Simulation summary

Compound  Symmetry  Case  Theory  Remark  Fermi contact hyperfine parameter a of ¹¹⁵In [MHz]  Anisotropic ¹¹⁵In hyperfine interaction constant b (A∥ = a + 2b) [MHz]
bixbyite In₂O₃  -  Ge_In–N_O, charge +3, spin 1/2, on the In site with 6 O at a mean 2.19 Å, about C1 symmetry, nucleus: In with 6 O at 2.11 to 2.30 Å, 3.21 Å from the atom with the most spin  PBEsol on HSE06 geometries  the isotropic part lacks core polarization  103  8.41
InGaZnO₄  P2/m  point defect Au_Ga, Ga and Zn ordered in rows, charge +1, spin 1/2, about Cs symmetry, nucleus: In with 6 O at 2.13 to 2.23 Å, 4.85 Å from the atom with the most spin, mean of 2 alike  r2SCAN on HSE06 geometries  the isotropic part lacks core polarization  -5.94  0.28
zinc-blende InP  F-43m  vacancy of In, charge -1, spin 1, about C2v symmetry, nucleus: In with 4 P at 2.53 to 2.59 Å, 4.86 Å from the atom with the most spin, mean of 4 alike  DFT-HSE06  a lower, rearranged state exists; the ground state is unsure; the isotropic part lacks core polarization  13.5  1.84